First-principles data

Crystal; Case; Theory; Remark; σn (direct multiphonon, 300 K, q = +1) [cm²]; σn (direct multiphonon, 150 K, q = +1) [cm²]; σn (direct multiphonon, 450 K, q = +1) [cm²]; Nonradiative electron capture coefficient at 300 K, direct multiphonon emission, for a center initially in charge state +1 [cm³/s]; Activation energy of the electron capture cross-section near 300 K, charge state +1 [eV]
monoclinic HfO2; N_i-H_i pair, spin-polarized, total moment 1 μB at charge state +1 and 0 μB at charge state 0, not the lowest-energy structure but a metastable one at charge state 0; HSE06 + one-dimensional multiphonon theory; "one charge is never the lowest (negative U); other routes probably dominate; such values missed their lab check badly, and real capture can be far faster"; 1e-21; 6.4e-23; 1.8e-20; 9.8e-15; 0.16